First-principles data

Ta2WRh in P4/mmm | r2SCAN | absorption cross section per unit volume of a small sphere in water from 400 to 700 nm 11 μm²/μm³ | absorption cross section per unit volume of a small sphere in water from 700 to 1350 nm 3.7 μm²/μm³
CsRhIrSb2 in I-4m2 | r²SCAN+rVV10 | absorption cross section per unit volume of a small sphere in water from 400 to 700 nm 16 μm²/μm³ | absorption cross section per unit volume of a small sphere in water from 700 to 1350 nm 5.8 μm²/μm³
Sc5O7 in C2/m | r2SCAN | absorption cross section per unit volume of a small sphere in water from 400 to 700 nm 5.2 μm²/μm³ | absorption cross section per unit volume of a small sphere in water from 700 to 1350 nm 19 μm²/μm³
Y4ZnGa3 in P4/mmm | r2SCAN | absorption cross section per unit volume of a small sphere in water from 400 to 700 nm 12 μm²/μm³ | absorption cross section per unit volume of a small sphere in water from 700 to 1350 nm 3.0 μm²/μm³
La6Mg23 in Fm-3m | r2SCAN | absorption cross section per unit volume of a small sphere in water from 400 to 700 nm 18 μm²/μm³ | absorption cross section per unit volume of a small sphere in water from 700 to 1350 nm 3.4 μm²/μm³
PdZnIn in I4/mmm | r2SCAN | absorption cross section per unit volume of a small sphere in water from 400 to 700 nm 24 μm²/μm³ | absorption cross section per unit volume of a small sphere in water from 700 to 1350 nm 2.8 μm²/μm³
Rb2PaW3O12 in R-3m | r2SCAN | absorption cross section per unit volume of a small sphere in water from 400 to 700 nm 0.39 μm²/μm³ | absorption cross section per unit volume of a small sphere in water from 700 to 1350 nm 1.4 μm²/μm³
DyAgSb2 in P4/nmm | r2SCAN | absorption cross section per unit volume of a small sphere in water from 400 to 700 nm 14 μm²/μm³ | absorption cross section per unit volume of a small sphere in water from 700 to 1350 nm 6.3 μm²/μm³
YIr2Si2 in I4/mmm | r2SCAN | absorption cross section per unit volume of a small sphere in water from 400 to 700 nm 18 μm²/μm³ | absorption cross section per unit volume of a small sphere in water from 700 to 1350 nm 5.3 μm²/μm³
Zr4AuN2 in Cmcm | r2SCAN | absorption cross section per unit volume of a small sphere in water from 400 to 700 nm 17 μm²/μm³ | absorption cross section per unit volume of a small sphere in water from 700 to 1350 nm 5.3 μm²/μm³
CaY2Pd3Al3 in Amm2 | r2SCAN | absorption cross section per unit volume of a small sphere in water from 400 to 700 nm 21 μm²/μm³ | absorption cross section per unit volume of a small sphere in water from 700 to 1350 nm 6.7 μm²/μm³
Sr2ScPt3Ge4 in P-4m2 | r2SCAN | absorption cross section per unit volume of a small sphere in water from 400 to 700 nm 22 μm²/μm³ | absorption cross section per unit volume of a small sphere in water from 700 to 1350 nm 7.6 μm²/μm³
ordered Ta1.5Nb0.5Ru in Cmmm | r2SCAN | absorption cross section per unit volume of a small sphere in water from 400 to 700 nm 8.8 μm²/μm³ | absorption cross section per unit volume of a small sphere in water from 700 to 1350 nm 3.2 μm²/μm³
YMgZn2 in P63/mmc | r2SCAN | absorption cross section per unit volume of a small sphere in water from 400 to 700 nm 15 μm²/μm³ | absorption cross section per unit volume of a small sphere in water from 700 to 1350 nm 4.7 μm²/μm³
RbV3Sb5 in P6/mmm | r²SCAN+rVV10 | absorption cross section per unit volume of a small sphere in water from 400 to 700 nm 12 μm²/μm³ | absorption cross section per unit volume of a small sphere in water from 700 to 1350 nm 5.4 μm²/μm³
NaPt5Ge2 in Immm | r2SCAN | absorption cross section per unit volume of a small sphere in water from 400 to 700 nm 15 μm²/μm³ | absorption cross section per unit volume of a small sphere in water from 700 to 1350 nm 5.0 μm²/μm³
LaRh2In in P4/mmm | r2SCAN | absorption cross section per unit volume of a small sphere in water from 400 to 700 nm 15 μm²/μm³ | absorption cross section per unit volume of a small sphere in water from 700 to 1350 nm 3.5 μm²/μm³
SrAg3In in Cm | r2SCAN | absorption cross section per unit volume of a small sphere in water from 400 to 700 nm 25 μm²/μm³ | absorption cross section per unit volume of a small sphere in water from 700 to 1350 nm 4.0 μm²/μm³
TaFe4Ag in F-43m | r2SCAN | absorption cross section per unit volume of a small sphere in water from 400 to 700 nm 14 μm²/μm³ | absorption cross section per unit volume of a small sphere in water from 700 to 1350 nm 4.1 μm²/μm³
Y4Pt5Zn in C2/m | r2SCAN | absorption cross section per unit volume of a small sphere in water from 400 to 700 nm 17 μm²/μm³ | absorption cross section per unit volume of a small sphere in water from 700 to 1350 nm 6.2 μm²/μm³
Fe2MnAl in Immm | r2SCAN | absorption cross section per unit volume of a small sphere in water from 400 to 700 nm 13 μm²/μm³ | absorption cross section per unit volume of a small sphere in water from 700 to 1350 nm 4.2 μm²/μm³
HfNbMn in I4mm | r2SCAN | absorption cross section per unit volume of a small sphere in water from 400 to 700 nm 8.4 μm²/μm³ | absorption cross section per unit volume of a small sphere in water from 700 to 1350 nm 4.3 μm²/μm³
MgPdZnIn in Pmmm | r2SCAN | absorption cross section per unit volume of a small sphere in water from 400 to 700 nm 15 μm²/μm³ | absorption cross section per unit volume of a small sphere in water from 700 to 1350 nm 3.1 μm²/μm³
Ba2Ca2Zn in I4/mmm | r2SCAN | absorption cross section per unit volume of a small sphere in water from 400 to 700 nm 50 μm²/μm³ | absorption cross section per unit volume of a small sphere in water from 700 to 1350 nm 7.2 μm²/μm³
Ca2Ir3PdSi4 in P-4m2 | r2SCAN | absorption cross section per unit volume of a small sphere in water from 400 to 700 nm 24 μm²/μm³ | absorption cross section per unit volume of a small sphere in water from 700 to 1350 nm 4.3 μm²/μm³
C3N in Cmmm | r²SCAN+rVV10 | absorption cross section per unit volume of a small sphere in water from 400 to 700 nm 10 μm²/μm³ | absorption cross section per unit volume of a small sphere in water from 700 to 1350 nm 6.4 μm²/μm³
D03 Ta3W in Fm-3m | r2SCAN | absorption cross section per unit volume of a small sphere in water from 400 to 700 nm 15 μm²/μm³ | absorption cross section per unit volume of a small sphere in water from 700 to 1350 nm 6.1 μm²/μm³
Ce2MnN3 in Immm | r2SCAN | absorption cross section per unit volume of a small sphere in water from 400 to 700 nm 12 μm²/μm³ | absorption cross section per unit volume of a small sphere in water from 700 to 1350 nm 4.6 μm²/μm³
Zr3Pd12Al in P4/mmm | r2SCAN | absorption cross section per unit volume of a small sphere in water from 400 to 700 nm 8.8 μm²/μm³ | absorption cross section per unit volume of a small sphere in water from 700 to 1350 nm 2.0 μm²/μm³
RhPd2PtSn2 in Pmc21 | r2SCAN | absorption cross section per unit volume of a small sphere in water from 400 to 700 nm 18 μm²/μm³ | absorption cross section per unit volume of a small sphere in water from 700 to 1350 nm 4.2 μm²/μm³
TiRhIrGe in I-4m2 | r2SCAN | absorption cross section per unit volume of a small sphere in water from 400 to 700 nm 7.0 μm²/μm³ | absorption cross section per unit volume of a small sphere in water from 700 to 1350 nm 2.8 μm²/μm³
LaY2Ni4Al2 in C2/m | r2SCAN | absorption cross section per unit volume of a small sphere in water from 400 to 700 nm 19 μm²/μm³ | absorption cross section per unit volume of a small sphere in water from 700 to 1350 nm 5.6 μm²/μm³